DFT results

With r2SCAN+rVV10, we obtain for the thallium sodium chloride TlNa$_{4}$Cl$_{5}$ [Immm, No. 71] (remark: doubtful: it includes the strain energy of another functional's geometry) a ΔE$_{f}$ of -1.91 eV atom⁻¹.
Calculations on the cesium sodium vanadium iodide Cs$_{2}$NaVI$_{6}$ [P$\bar{3}$m1, No. 164] with MS0 (remark: doubtful: it includes the strain energy of another functional's geometry) yield a ΔE$_{f}$ of -1.32 eV atom⁻¹.
Calculations on Au3CuS2 [I41/amd] with PBEsol yield a ΔE$_{f}$ of -0.01 eV atom⁻¹.
With PBEsol, we obtain for the iridium cobalt ruthenium silicide Ir$_{2}$CoRuSi$_{2}$ [P3m1, No. 156] a ΔE$_{f}$ of -0.42 eV atom⁻¹.
With optB88-vdW, we obtain for the yttrium scandium gallium nitride Y$_{6}$ScGaN$_{8}$ [P2/m, No. 10] (remark: doubtful: it includes the strain energy of another functional's geometry) a ΔE$_{f}$ of -1.94 eV atom⁻¹.
With PBEsol, we obtain for the bismuth ruthenium scandium oxide Bi$_{3}$RuSc$_{2}$O$_{9}$ [P$\bar{3}$m1, No. 164] a ΔE$_{f}$ of -1.76 eV atom⁻¹.
Calculations on Ni4Cu5Sn3 [P3m1] with rMS-RPBEl (remark: doubtful: it includes the strain energy of another functional's geometry) yield a ΔE$_{f}$ of -0.07 eV atom⁻¹.
With MACE-MPA-0 (machine-learned potential), we obtain for AlNbO4 [P2/c] a ΔE$_{f}$ of -2.90 eV atom⁻¹.
Calculations on the Rh-Cu-Al compound RhCu$_{2}$Al$_{3}$ [P$\bar{3}$m1, No. 164] with BEEF-vdW yield a ΔE$_{f}$ of -0.51 eV atom⁻¹.
Calculations on the yttrium indium gallium antimonide Y$_{2}$InGa$_{2}$Sb$_{5}$ [I4mm, No. 107] with LAK (remark: doubtful: it includes the strain energy of another functional's geometry) yield a ΔE$_{f}$ of -0.31 eV atom⁻¹.
With LDA, we obtain for the rubidium lithium iridium chloride RbLiIrCl$_{6}$ [P312, No. 149] (remark: doubtful: it includes the strain energy of another functional's geometry) a ΔE$_{f}$ of -1.37 eV atom⁻¹.
With PBEsol, we obtain for Hg2GeSiP4 [I-4] a ΔE$_{f}$ of -0.04 eV atom⁻¹.
With vdW-DF2, we obtain for calcium pyrosulfate [P$\bar{1}$, No. 2] (remark: doubtful: it includes the strain energy of another functional's geometry) a ΔE$_{f}$ of -1.83 eV atom⁻¹.
With PBEsol, we obtain for the Ru-Ag-Co compound Ru$_{3}$Ag$_{2}$Co$_{7}$ [P3m1, No. 156] a ΔE$_{f}$ of 0.22 eV atom⁻¹.
With r2SCAN, we obtain for the silver yttrium sulfide AgYS$_{2}$ [Amm2, No. 38] a ΔE$_{f}$ of -1.54 eV atom⁻¹.
With PBEsol, we obtain for IrNi3Ag4 [R3m] a ΔE$_{f}$ of 0.26 eV atom⁻¹.
Calculations on Ca2ScAg4Ge3 [P-4m2] with AM05 (remark: doubtful: it includes the strain energy of another functional's geometry) yield a ΔE$_{f}$ of -0.35 eV atom⁻¹.
With PBEsol, we obtain for Ba$_{2}$CdSe$_{2}$F$_{2}$ [P$\bar{4}$m2, No. 115] a ΔE$_{f}$ of -2.45 eV atom⁻¹.
With PBEsol, we obtain for TiIrGe [Pnma] a ΔE$_{f}$ of -0.76 eV atom⁻¹.
Calculations on the Ba-Bi compound BaBi$_{2}$ [C2/m, No. 12] with PBEsol yield a ΔE$_{f}$ of -0.63 eV atom⁻¹.
With PBEsol, we obtain for VS [P63mc] a ΔE$_{f}$ of -0.51 eV atom⁻¹. Experiment gives VS (B8, P63/mmc) a formation enthalpy of -188 kJ/mol (298 K).
Calculations on TiNbCu8 [P4/m] with r2SCAN yield a ΔE$_{f}$ of 0.02 eV atom⁻¹.
With MACE-MPA-0 (machine-learned potential), we obtain for HgIn$_{4}$As$_{4}$Te [R3m, No. 160] a ΔE$_{f}$ of -0.22 eV atom⁻¹.
With RPA@r2SCAN, we obtain for the copper tin antimonide Cu$_{3}$Sn$_{2}$Sb [P4/mmm, No. 123] a ΔE$_{f}$ of 0.22 eV atom⁻¹.